Q: What does r2SCAN+U+rVV10 give for Mn1 O7 Se1 W1 in P21/c?
A: The largest atomic moment is 4.18 μB, the magnetisation is 0.00 T and the lead of parallel spins over the best other order is -3 meV per magnetic atom.

Q: What does r2SCAN+rVV10 give for Cr1 Nb1 P3 in Cmc21?
A: The largest atomic moment is 1.95 μB, the magnetisation is 0.00 T, the size of the spin polarisation at Fermi level is 0.00 % and the lead of parallel spins over the best other order is -65 meV per magnetic atom.

Q: What does PBEsol give for Ge1 Ti1 Y1 in Pnma?
A: The net magnetic moment is 0.36 μB per atom.

Q: What does r2SCAN give for Al1 Ba2 Mn1 N3 in P63mc?
A: The density is 4.65 g/cm³, the energy above competing phases is 230 meV/atom, the cohesive energy is 4.39 eV/atom and the states at Fermi level is 0.27 per eV per atom.

Q: What does r2SCAN+U give for Fe3 O6 V1 in Ibca?
A: The volume is 10.4 Å³ per atom.

Task: estimate the r2SCAN result for Ca4Ga5As in P3m1.
Answer: density 4.22 g/cm³, energy above competing phases 30 meV/atom, cohesive energy 3.31 eV/atom and states at Fermi level 0.11 per eV per atom

Q: What does r2SCAN give for As2 Ge1 Sr5 in P21/c (non-spin-polarized)?
A: The formation energy is -1.06 eV per atom.

Q: What does r2SCAN+rVV10 give for Ge1 O5 W1 in I4/mmm?
A: The density is 5.59 g/cm³, the energy above competing phases is 360 meV/atom and the cohesive energy is 5.60 eV/atom.

Task: estimate the r2SCAN result for Mo1 O6 Y1 Zn2 in P-1.
Answer: density 5.62 g/cm³, energy above competing phases 100 meV/atom and cohesive energy 5.30 eV/atom

Task: estimate the r2SCAN result for SrMg3In in Fm-3m.
Answer: net magnetic moment 0.00 μB per atom

Task: estimate the r2SCAN+U result for H3 Mn4 O8 in P1.
Answer: volume 8.5 Å³ per atom

Task: estimate the HSE06 result for Al1 In1 O3 in P63/mmc.
Answer: Young's modulus in HSE06 260 GPa, shear modulus in HSE06 100 GPa and bulk modulus 209 GPa

Q: What does r2SCAN+rVV10 give for F1 O3 Pb3 Tl1 in Pm?
A: The formation energy is -1.35 eV per atom.

Task: estimate the r2SCAN result for Co1 Fe6 Pt1 in R-3m.
Answer: largest atomic moment 3.05 μB, magnetisation 2.29 T, size of the spin polarisation at Fermi level 31 % and lead of parallel spins over the best other order 103 meV per magnetic atom

Task: estimate the r2SCAN result for Nb1 Ti2 Zr1 in Pmm2.
Answer: volume 18.9 Å³ per atom

Q: What does r2SCAN+U give for Au1 F3 Mn1 in P1?
A: The volume is 14.2 Å³ per atom.

Q: What does r2SCAN give for Ag4 O5 Te1 in P-1?
A: The formation energy is -0.54 eV per atom.

Q: What does r2SCAN give for La6NbNi in Pmma (remark: the magnetic order is undecided)?
A: The net magnetic moment is 0.08 μB per atom.

Q: What does r2SCAN+U+rVV10 give for Mg4Co8Si16O39(OCN)F9 in P1?
A: The bulk modulus is 39 GPa.

Task: estimate the r2SCAN result for Lu2 O5 Sr2 in Pbam.
Answer: calculated least direct gap 3.60 eV

Q: What does r2SCAN+U give for O6 Ti1 V1 Zr1 in Pca21?
A: The formation energy is -3.20 eV per atom.

Task: estimate the HSE06 result for delafossite CuCoO2 in R-3m.
Answer: Young's modulus in HSE06 210 GPa, shear modulus in HSE06 79 GPa and bulk modulus 203 GPa

Q: What does r2SCAN+rVV10 give for Ge3 Se7 in C2?
A: The calculated band gap is 1.32 eV.
Experiment gives Ge3 Se7 (amorphous) an optical gap of 2.17 eV (bulk glass).

Task: estimate the r2SCAN+rVV10 result for VNi3P3 in Cmcm.
Answer: formation energy -0.58 eV per atom